First-principles data

Crystal & Space group & Theory & Electron band mass [m_0] \\
\hline
C14H15AlBCl4NO2 & P-1 & r2SCAN+rVV10 & 16.00 \\